Crystal, Space group, System, Functional, Remark, "Minimum eigenvalue of ΔPij = Pij(saddle) − ⟨Pij(ground state)⟩, averaged over orientations, P being the elastic dipole tensor (positive for expansion) [eV]", "Second-largest eigenvalue of the migration dipole tensor P_sad − ⟨Pgs⟩, ground state averaged over its orientations, positive sign for dilation [eV]", "Highest principal value of the activation elastic dipole tensor (saddle point minus orientation-averaged ground state, positive for expansion) [eV]"
bixbyite In2O3, Ia-3, "Li migration by the interstitial mechanism, path: the lowest for long-range travel, charge +1", r2SCAN meta-GGA, not checked against measurements, -4.8, 0.8, 2.3
α-quartz silica, -, "interstitial P diffusion, path: the lowest for long-range travel along one line, charge -1", r2SCAN meta-GGA, a rival form or path lies close; not checked against measurements, -8.4, -6.0, 2.2
hcp ruthenium, P63/mmc, "diffusion of the Al_{Ru}-V_{Ru} complex, path: the lowest for long-range travel", DFT (PBEsol), a rival form or path lies close; this method missed its lab check, -1.9, -0.3, 12.0
wurtzite aluminum nitride, -, "interstitial H diffusion, path: the lowest for long-range travel within one plane, charge +1", r2SCAN meta-GGA, a rival form or path lies close; not checked against measurements, -11.6, -2.6, -1.2
ordered Hf0.5Zr0.5O2, Pc, "interstitial In diffusion, an ordered alloy, path: the lowest for long-range travel along one line, charge +1", r2SCAN meta-GGA, a rival form or path lies close; not checked against measurements, -0.2, 2.4, 16.6
C54 titanium disilicide, Fddd, "diffusion of the B_{Si}-V_{Si} complex, path: the lowest for long-range travel along one line", RPBE, a rival form or path lies close; not checked against measurements, -2.3, 0.0, 1.5
face-centered cubic iridium, -, "Ir vacancy (V_{Ir}) diffusion, path: a nearest-neighbour hop", RPBE, the same calculation in PBEsol missed its lab check, -1.7, 5.3, 18.9
hafnium silicate (HfSiO4), I41/amd, "interstitial P diffusion, path: the lowest for long-range travel along one line, charge -1", DFT (PBEsol), not checked against measurements, -11.9, -1.6, 6.7
diamond-cubic germanium, Fd-3m, "interstitial Pd diffusion, path: the lowest for long-range travel, charge 0", HSE06 hybrid DFT, the same calculation in r2SCAN missed its lab check, -1.8, -1.2, -0.6
zinc-blende SiGe, F-43m, "He migration by the interstitial mechanism, an ordered alloy, path: the lowest for long-range travel, charge 0", DFT (PBEsol), a rival form or path lies close; not checked against measurements, -2.4, 3.0, 3.0
diamond cubic silicon, -, "interstitial vanadium diffusion, path: the lowest for long-range travel, charge +2", r2SCAN meta-GGA, this method missed its lab check, 1.8, 6.1, 6.5
zinc-blende cadmium telluride, -, "interstitial H diffusion, path: the lowest for long-range travel, charge +1", HSE06 hybrid DFT, not checked against measurements, -6.3, -1.3, -1.1
beta-Ga2O3, C2/m, "Ge migration by the interstitial mechanism, path: the lowest for long-range travel along one line, charge +2", r2SCAN meta-GGA, a rival form or path lies close; not checked against measurements, -6.4, -4.5, 3.4
β-silicon nitride, P63/m, "interstitial B diffusion, path: the lowest for long-range travel along one line, charge -1", HSE06 hybrid DFT, a rival form or path lies close; not checked against measurements, -21.4, 12.4, 27.3
wurtzite zinc oxide, -, "diffusion of the N_{O}-V_{O} complex, path: the lowest for long-range travel within one plane, charge +1", DFT (PBEsol), a rival form or path lies close; not checked against measurements, -4.2, 0.3, 4.7
α-alumina, R-3c, "interstitial Ca diffusion, path: the lowest for long-range travel, charge +2", DFT (PBEsol), not checked against measurements, -8.9, -1.3, 38.9
InGaZnO4, P2/m, "Ca migration by the interstitial mechanism, with its cations ordered, path: the lowest for long-range travel along one line, charge +2", DFT (PBEsol), a rival form or path lies close; not checked against measurements, -1.5, 1.0, 1.5
3C-silicon carbide, F-43m, "diffusion of the N_{C}-V_{C} complex, path: the lowest for long-range travel, charge +1", r2SCAN meta-GGA, a rival form or path lies close; not checked against measurements, -11.5, -6.6, 24.9
fluorite-type cobalt disilicide, Fm-3m, "interstitial H diffusion, path: the lowest for long-range travel", RPBE, not checked against measurements, -4.5, 1.5, 7.1
fcc silver, -, "interstitial B diffusion, path: the lowest for long-range travel", DFT (PBEsol), this method missed its lab check, -3.3, -1.4, 12.1
monoclinic hafnium oxide, -, "diffusion of the Nb_{Hf}-V_{Hf} complex, path: the lowest for long-range travel along one line, charge -3", DFT (PBEsol), a rival form or path lies close; not checked against measurements, -6.8, 7.9, 12.7
θ-TaN, P-6m2, "Ge migration by the vacancy mechanism, path: the lowest for long-range travel within one plane, on Ta's site, paired with a vacancy of Ta", DFT (PBEsol), a rival form or path lies close; not checked against measurements, 3.5, 7.4, 12.0
cubic diamond (carbon), -, "diffusion of the As_{C}-V_{C} complex, path: the lowest for long-range travel, charge -1", r2SCAN meta-GGA, depends on the cell's size; a rival form or path lies close; this method missed its lab check, -29.9, 24.0, 46.9
rock-salt titanium nitride, -, "diffusion of the Ta_{Ti}-V_{Ti} complex, path: the lowest for long-range travel", r2SCAN meta-GGA, not checked against measurements, 2.5, 5.6, 31.6